Simulation summary

| Crystal | Symmetry | Case | Theory | Remark | Surface formation energy [J/m^2] | experiment |
|---|---|---|---|---|---|---|
| Nb2AlLi7O10 | P-1, no. 2 | (12-1) surface plane | r²SCAN | - | 0.97 | - |
| kappa-phase W4Hf9S | - | (21-30) surface plane | r²SCAN | - | 1.97 | - |
| Pd2Er6Si | P-62m, no. 189 | (10-10) surface plane | r2SCAN+rVV10 | - | 1.13 | - |
| Hf2AlLiN4 | Pc, no. 7 | (010) surface plane | r²SCAN | - | 1.85 | - |
| VSiO3 | R-3 | (10-11) surface | r2SCAN+U | - | 1.74 | - |
| stishovite (SiO2) | P42/mnm | (100) surface | r²SCAN | - | 1.34 | SiO2 (amorphous): mean surface energy = 0.259 J/m² (296 K, surface enthalpy, dried precipitated silica gel, heat of solution calorimetry) |
| TeO2 (tellurium dioxide) | P4_12_12, no. 92 | (104) surface plane, another termination | r2SCAN+rVV10 | perhaps lowered by a distortion | 0.66 | - |
| BaNiO2 | Pnma | (021) surface, no spin | r2SCAN+rVV10 | - | 1.34 | - |
| Pd4CuAg | P-3m1 | (01-12) surface | r²SCAN | - | 1.40 | - |
| V8TlSe14S2 | Pmm2, no. 25 | (010) surface plane, another termination | r²SCAN | may be polar | 0.06 | - |
| CsGeOF | Pna2_1, no. 33 | (120) surface plane | r²SCAN | - | 0.21 | - |
| InSbS4 | P2/m | (101) surface | r2SCAN+rVV10 | may be polar | 0.40 | - |
| Cu2NaSbS4 | I-4, no. 82 | (101) surface plane | r2SCAN+rVV10 | - | 0.40 | - |
| PbPt2Er2Sm3 | I-42m, no. 121 | (103) surface plane | r²SCAN | - | 1.06 | - |
| MoGa2 | P6222 | (11-21) surface | r²SCAN | - | 1.42 | - |
| Sn4In8Zn3MoSb15Se | Cm, no. 8 | (010) surface plane | r2SCAN+rVV10 | perhaps lowered by a distortion | 0.52 | - |
| Cr2SbO6 | P4_2/mnm, no. 136 | (100) surface plane | r²SCAN | - | 1.48 | - |
| Fe3ZnC | R-3m | (0001) surface | r²SCAN | - | 2.35 | - |
| Al5As3S3 | I212121 | (120) surface | r2SCAN+rVV10 | - | 0.93 | - |
| Y3BO6 (yttrium oxyborate) | Pnma, no. 62 | (021) surface plane | r²SCAN | - | 1.24 | - |
| ordered In0.5Ga0.5AlO3 | C2/c, no. 15 | (100) surface plane | r²SCAN | - | 0.62 | - |
| Mg7TeI12 | R-3 | (10-10) surface | r2SCAN+rVV10 | - | 0.28 | - |
| Al7Au3Ca | R-3c, no. 167 | (21-31) surface plane | r²SCAN | - | 1.16 | - |
| Ti7NaN8 | Fm-3m, no. 225 | (100) surface plane | r²SCAN | - | 1.21 | - |
| Li5Si2 | R-3m, no. 166 | (10-11) surface plane | r2SCAN+rVV10 | - | 0.81 | - |
| W2BiSe4Br3 | P312, no. 149 | (10-13) surface plane | r²SCAN | may be polar | 0.37 | - |
| Mg3B2N4 | Ccce, no. 68 | (110) surface plane | r²SCAN | - | 0.98 | - |
| Ta35WN18 | P1 | (-111) surface | r²SCAN | - | 2.79 | - |
| MoV2C3 | C2/m, no. 12 | (131) surface plane | r²SCAN | - | 1.26 | - |
| Hf15CaC8N8 | Pm, no. 6 | (10-1) surface plane | LDA | - | 1.91 | - |
| Nd8O9Se3 | P2_1/m, no. 11 | (22-1) surface plane | r²SCAN | - | 0.71 | - |
| WCo2N3 | Imm2, no. 44 | (010) surface plane | r²SCAN | - | 1.09 | - |